First-principles data

RPBE//rev-vdW-DF2 gives bond cleavage in NH₃* to yield NH₂* and H* on Mo(321) with an acetylacetonate adlayer of 1.8 ligands nm⁻² (1.67 nm² cell, acac: acetylacetonate) (remark: not checked against measurements; the layer has a lower arrangement that the search missed) a surface reaction energy ΔE, each adsorbate in its own cell of -0.74 eV. r2SCAN on HSE06 geometries predicts that C on O's site next to interstitial Li in alpha-quartz SiO2 in P3221 (charge 0, spin 1/2, about C1 symmetry, nucleus: Si with 3 O at 1.61 to 1.62 Å and 1 C at 1.83 Å, 1.83 Å from the atom with the most spin) has a Voronoi atomic spin population ρ of 0.011 electrons. LAK on r2SCAN geometries gives a Ga atom (neighbours O at 1.80, 1.83, 1.88 and 1.96 Å; nearest metal Ga at 3.09 Å; 3.34 Å from the defect) at an O vacancy (charge +2; the missing O was bonded to 3 Ga; nearest metals Ga at 2.4 Å, Ga at 2.8 Å, Ga at 2.9 Å, Ga at 3.2 Å and Ga at 3.3 Å) in amorphous phase of In-Ga-Zn-O with 1:4:1 cation stoichiometry (remark: such values missed their lab check; a learned potential made the glass; includes a lasting rearrangement of the glass) a ⁷¹Ga quadrupolar coupling constant C_Q of 28.1 MHz and a η_Q of 0.09. ωB97M-V//ωB97X-D3(BJ) gives the gas-phase reaction CoCp(CO)2 + SiH(OSiH3)3 → CoH(CO)2 + Si(OSiH3)3(cyclo[CHCHCHCHCH]) (second reactant: a molecular model of a hydride; surface modeled: silica) (remark: not checked against measurements) a molar reaction enthalpy Δ_rH at T = 298 K of 163.8 kJ/mol, a Gibbs free energy of the products relative to the reactants at 100 °C and 1 bar of 151.3 kJ/mol, a Gibbs free energy of the products relative to the reactants at 200 °C and 1 bar of 147.3 kJ/mol, a Gibbs free energy of the products relative to the reactants at 300 °C and 1 bar of 143.2 kJ/mol and a Gibbs free energy of the products relative to the reactants at 400 °C and 1 bar of 138.8 kJ/mol. ωB97M-V//r2SCAN+rVV10 predicts that the reaction ZrBr3* + F* + SiBr4(g) → ZrBr4* + SiFBr3(g) at a top Zr atom (originally bonded to 6 F) on amorphous ZrF4 (1.39 nm² cell) (remark: not checked against measurements; a state may be metastable; one site of one small amorphous model) has a reaction energy ΔE for taking up the ligand of 0.22 eV. HSE06-D3(BJ)//r2SCAN+rVV10 predicts that the reaction Sr* + 2 F* + 2 PMe3(g) → Sr vacancy + SrF2(PMe3)2(g) at a top Sr atom (originally bonded to 7 F) on SrF₂(111) facet (1.29 nm² cell) (remark: not checked against measurements) has a net reaction energy per atom removed of 5.12 eV. ωB97X-D3(BJ) gives the gas-phase protolysis GaF3 + HN(CH3)2 → Ga(N(CH3)2)F2 + HF a distance between the Ga and F atoms of the reacting bond in the first reactant of 1.73 Å, a Mayer bond order of the reacting Ga-F bond in the first reactant of 1.06, a first reactant's Hirshfeld charge on gallium of 0.83 e, a H–N bond length (reacting bond, second reactant) of 1.01 Å and a Mayer bond index for the H-N bond that reacts in the second reactant of 0.98. rev-vdW-DF2//r2SCAN+rVV10 predicts that the etch step *NH + HF(g) → F (on 1 Ti) + *NH-H (HF splitting its H-F bond) on TiN(111), with a full layer of NH in the places of the next N (0.93 nm² cell) (remark: not checked against measurements; a lower path may exist; a surface atom is also pulled from its site) has an activation barrier relative to the adsorbed state of 0.76 eV, a transition-state energy relative to the separated reactants of 0.34 eV and a reverse activation energy of 0.64 eV. r2SCAN + one-dimensional multiphonon theory with HSE06 coupling predicts that a vacancy of O in MgO in Fm-3m (net spin 0 μB at charge +2 and 1 μB at charge +1) (remark: other routes probably dominate; such values missed their lab check badly, and real capture can be far faster) has a direct non-radiative multiphonon capture cross-section for electrons at room temperature, defect initially in charge state +2 of 3.1e-23 cm² and a direct multiphonon hole capture cross-section at room temperature, charge state +1 of 5.4e-22 cm². GGA-PBEsol gives the band of the Ge-H stretch of GeH bonded to Ge and two Si (one mode per cell) at the reacting site after the step O-H* + MoO2Cl2 → O-MoO2Cl* + HCl on Si0.5Ge0.5(100), with OH on each dimer's Si and H on its Ge, on alternate sides of the row (1.2 nm² cell) (remark: not checked against measurements; one random arrangement of the alloy; the product may have lower forms; rough, from few k-points) an IR band intensity per simulation cell (sum over both field directions parallel to the surface) of 54 km/mol. r2SCAN+rVV10 gives one triplet O2 molecule in borophosphosilicate glass (BPSG) with 3 B and 2 P atoms per 14 Si atoms (Si₂₈B₆P₄O₇₅ cell) (at one cell's bottleneck, in a ring of 5 Si, 3 B, 2 P and 10 O atoms, centred 2.05 Å from the nearest atom of the undisturbed glass, closest contact O to B 2.48 Å, at the transition state) (remark: the glass is a bond-switching model; the search can miss sites where the gas takes an electron or reacts) a harmonic vibrational frequency of the guest's highest mode with the glass atoms frozen of 1620 cm-1, a rigid-host harmonic frequency ω of guest mode 2 (in descending order of frequency) of 280 cm-1, a harmonic vibrational frequency of the guest's 3rd highest mode with the glass atoms frozen of 220 cm-1, a 4th highest harmonic frequency of the guest (host atoms fixed) of 150 cm-1 and a 5th highest harmonic frequency of the guest (host atoms fixed) of 130 cm-1. ωB97M-V with measured sublimation enthalpies gives the reaction Rh(Me-amd)(CO)2(g) + 2 H2O(g) → Rh(s) + CH3NC(CH3)NCH2(g) + 2 CO2(g) + 5/2 H2(g) (Me-amd: N,N'-dimethylacetamidinate) (remark: this method missed its lab check) a change in enthalpy on reaction, ΔH, at 298 K of 0.33 eV. PBEsol ΔSCF on HSE06 geometries predicts that a Hf atom (bonded to 6 O at 2.05 to 2.32 Å and 1 Si at 2.82 Å; 1.9 Å from the defect's centre; 1.0 Å into the monoclinic HfO2 from the interface) at an O vacancy (charge 0; 0.6 Å into the amorphous SiO2 from the interface) in a stack of monoclinic-phase (001) HfO₂ on top of a-SiO₂ (remark: atoms' shifts narrowly missed their lab check; one small model of the interface; the frozen core made Hf's shifts 21% too large in test molecules) has a Hf 4f core-level shift (CLS) referenced to the mean binding energy within the m-HfO₂ in the absence of the defect of 0.32 eV, a frozen-orbital (initial-state) contribution to the Hf 4f BE shift relative to the mean line of the defect-free monoclinic HfO₂ interior of 0.48 eV and a core-hole screening contribution to the Hf 4f binding energy shift, referenced to the average over interior sites of defect-free m-HfO₂ of -0.16 eV. r2SCAN with a full core hole gives an O atom (of a hydroxyl; neighbours Zn at 2.00 Å (which has 4 O), In at 2.21 Å (5 O), In at 2.27 Å (6 O); H at 0.971 Å; 0.97 Å from the defect) at interstitial H (charge +1; as a hydroxyl; nearest metals Zn at 2.2 Å, Ga at 2.5 Å, In at 2.6 Å, In at 2.9 Å and In at 2.9 Å) in amorphous phase of In-Ga-Zn-O with 3:1:2 cation stoichiometry (1 eV broadening, energy scale calibrated to ZnO's measured peak) (remark: not checked against measurements; a learned potential made the glass) an O K-edge absorption cross section at the 1st of 3 peaks of 1.21 Mb, an O K-edge XANES peak height (absolute cross section, 2nd of 3 peaks) of 1.14 Mb and a maximum cross-section of the 3rd of 3 peaks in the O K-edge absorption spectrum of 0.68 Mb. rev-vdW-DF2 predicts that RuCp2 adsorbed on Al-terminated RuAl(100) precovered with 16.1 H per nm² (1.61 nm² cell) (remark: this method missed its lab check on clean surfaces) has a chemisorption or physisorption energy (negative if bound) of -1.69 eV. DD-PBE0 on HSE06 geometries predicts that Ge on Al's site next to Zn on Al's site in wurtzite AlN in P63mc (charge +1, spin 1/2, about C1 symmetry) has a total spin population on the Al atoms of 0.00 electrons, a total spin population on the Ge atoms of 0.00 electrons, a total spin population on the N atoms of 0.95 electrons and a total spin population on the Zn atoms of 0.05 electrons. LC-ωPBE-D3(BJ)/SMD//B3LYP-D4 gives the aqueous-phase Si–N bond cleavage of Si(OSiH₃)(NH₂)₂–NHSiH₃ (silicon oxynitride cluster) by HF₂⁻ in the presence of NH₄⁺ (3 further explicit waters, etchant at 1 mol/L, its parts already together, an alternative to the lowest path found, associative path) (remark: this method missed its lab check; ωB97M-V's Si-N barriers are far below those from measured etch rates) an activation free energy at 25 °C (largest rise from the reactants or any earlier minimum) of 76.5 kJ/mol. r2SCAN+rVV10//rev-vdW-DF2 gives the reaction Hf(NH2)Br4* → HfBr4* + NH2* on Hf/N-terminated HfN(100) (remark: the same calculation in rev-vdW-DF2 missed its lab check) a transition-state energy relative to the adsorbed reactant of 1.12 eV. harmonic transition-state theory on rev-vdW-DF2 predicts that dissociation of adsorbed C₂H₆ into 2 adsorbed CH₃ on the Si-terminated Mo₅Si₃(110) surface (remark: this method missed its lab check on barriers) has a log10 of the forward rate constant in s⁻¹ at 200 °C of -13.6, a log10 of the forward rate constant in s⁻¹ at 300 °C of -9.0, a log10 of the forward rate constant in s⁻¹ at 400 °C of -5.7, a log10 of the reverse rate coefficient in s⁻¹ per surface site at 300 °C, for unit coverages of the reacting species of -9.6 and a log10 of the fraction of gas-phase collisions with the surface that lead to reaction at 300 °C of -20.7. r²SCAN predicts that defect complex of an oxygen vacancy and an added nitrogen atom near the a-Al₂O₃/a-InGaZnO₄ heterointerface (6.4 Å into the amorphous InGaZnO4 from interface 1) (remark: one site in one model; one charge is only metastable; the glass itself may hold the carrier; the passivant doesn't stay bonded at the defect; includes a wider rearrangement of the stack; the same calculation in HSE06 missed its lab check) has an E_t − E_v (+4/+3), a-InGaZnO₄ of -0.45 eV. harmonic transition-state theory on optB88-vdW//rev-vdW-DF2 gives the reaction Al(Me-amd)* → Al* + Me-amd* on Al/Cu-terminated η2-CuAl(001) (axes b < c < a) (Me-amd: N,N'-dimethylacetamidinate) (remark: the same calculation in rev-vdW-DF2 missed its lab check on barriers; the barrier may be far too high, as the path may not begin at the reactant's lowest pose; DFT didn't follow the whole path) a log10 of the forward rate constant in s⁻¹ at 200 °C of 8.2, a log10 of the forward rate constant in s⁻¹ at 300 °C of 9.2, a log10 of the forward rate constant in s⁻¹ at 400 °C of 9.9 and a log10 of the reverse rate coefficient in s⁻¹ per surface site at 300 °C, for unit coverages of the reacting species of 4.9. DD-PBE0 on HSE06 geometries gives Na_In in ZB indium phosphide (charge -1, spin 1/2, about C3v symmetry, nucleus: P with 3 In at 2.55 to 2.56 Å and 1 Na at 2.79 Å, with the most spin) (remark: the isotropic part lacks core polarization) an A_iso(³¹P) of 77.8 MHz and an axial hyperfine parameter b of phosphorus-31 (with A∥ = a + 2b) of 194 MHz. HSE06 on r2SCAN+rVV10 geometries gives wurtzite AlN with Si on 8.33% of the cation sites and C on 8.33% of the anion sites (stress-free, one quasi-random Al44Si4C4N44 cell, uniform polarization reversal through the layered hexagonal structure) a computed bandgap energy (at the transition state) of 4.39 eV. r2SCAN on r2SCAN+rVV10 geometries gives a Pca2_1 ZrO₂ (111) slab in vacuum (6 cation layers) (polar axis c, 1×2 cell, with 2 × (OH⁻ added on the positive face and H⁺ added on the negative face), doped with 1 Si for Zr per 92 Å² cell, dopants in the middle layers) (remark: not checked against measurements) a ΔE_sol (reactant α-cristobalite, product m-ZrO₂) of 2.226 eV per Si.